Simulation summary

Calculations on Sc₇Zr₁₁HgB₃₄Bi (#156) with r²SCAN yield a Wulff shape flatness of 8.78, a percentage of total facet area from the dominant form in the equilibrium morphology of 82 % and a Wulff-averaged surface energy of 0.81 J/m².
Calculations on strontium aluminum telluride (SrAl₂Te₄) (#97) with r²SCAN yield a heat of formation of -1.00 eV atom⁻¹.
Calculations on TlTaN2 (Pbca) (no spin) with r²SCAN yield a cell volume per atom of 18.5 A^3/atom.
Calculations on the (112) surface plane of tungsten nickel rhodium boride (W₂NiRhB₂) (#31) (no spin) with r²SCAN yield a surface formation energy of 2.92 J/m².
Calculations on indium molybdenum oxide (InMo₂O₄) (#2) with r²SCAN yield a net spin moment of 0.00 Bohr magnetons per atom.
Calculations on the (001) surface plane of intermetallic Ta₃Re₂Au₂ (#139) with r²SCAN yield a non-dissociative H₂O adsorption energy with the r2SCAN functional of -0.30 eV.
With r²SCAN, we obtain for the (211) surface of L12 NiPt3 (Pm-3m) a work function Φ of 5.15 eV.
Calculations on the (0001) surface plane of AlTa₂C MAX phase with r²SCAN yield a non-dissociative H₂O adsorption energy with the r2SCAN functional of -0.86 eV.
With r2SCAN with spin-orbit coupling, we obtain for Sc₂BiSbO₈ (#44) a VBM spin splitting (r2SCAN) of 0.000 meV, a VBM k-linear spin-splitting strength (r2SCAN+SOC) of 0.00 eV Å, a relative weight of the Rashba component in the r2SCAN valence-band-edge spin texture of 0.00 %, a r2SCAN spin splitting at the conduction band minimum of 4 meV and a coefficient of the k-linear term in the conduction-band-edge spin splitting calculated with r2SCAN of 0.22 eV Å.
Calculations on AlZr₂CsSiTe₂ (#119) with r2SCAN+rVV10 yield a ρ of 5.78 g/cm³, a decomposition energy ΔE_d (compound minus competing phases) of 142 meV per atom, a crystal binding energy relative to isolated atoms of 4.65 eV atom⁻¹ and a density of states at the Fermi level of 0.32 per eV per atom.
With r2SCAN+rVV10, we obtain for Th2HgTe (I4/mmm) a heat of formation of -0.63 eV atom⁻¹.
Calculations on beryllium tungstate (#152) with HSE06 yield a computed E_g^dir of 6.47 eV and a computed E_gap with SO coupling of 6.42 eV.
Calculations on V₄Ga₃FeLa₈O₂₄ (#2) with HSE06 yield a cell volume per atom of 12.0 A^3/atom.
With r²SCAN, we obtain for molybdenum rhenium cadmium antimonide (Mo₈Re₄CdSb₂) (#139) a net spin moment of 0.00 Bohr magnetons per atom.
With HSE06, we obtain for MgSiSeS2 (Cmc21) a computed VBM–CBM gap of 3.20 eV.
Calculations on magnesium cobalt nitride (MgCo₂N₂) (#164) with r²SCAN yield a heat of formation of -0.23 eV atom⁻¹.
Calculations on sodium lithium scandium telluride (NaLiSc₂Te₄) (#166) with HSE06 yield a computed E_g^dir of 2.10 eV and a computed E_gap with SO coupling of 0.97 eV.
Calculations on the (011) surface plane of protactinium oxide (Pa₃O) (#71) with r²SCAN yield a surface formation energy of 1.56 J/m².
Calculations on the (100) surface plane of CePbSi₂O₈ (#119) (on: anion) with r²SCAN yield a H adsorption energy at an anion site of -1.99 eV.
With r²SCAN, we obtain for copper vanadium selenide (#42) a net spin moment of 0.00 Bohr magnetons per atom.
With r2SCAN+rVV10, we obtain for rubidium indium oxide (RbInO₂) (#166) a cell volume per atom of 15.3 A^3/atom.
Calculations on Ag2ZnTiS4 (I-4) with HSE06 yield a computed VBM–CBM gap of 2.11 eV.
Calculations on the (110) surface plane of copper scandium oxide (Cu₂Sc₂O₅) (#33) with r2SCAN+U yield an ionization potential of 4.94 eV.
With HSE06, we obtain for MgLu₃As₃Te (#164) a computed VBM–CBM gap of 0.00 eV.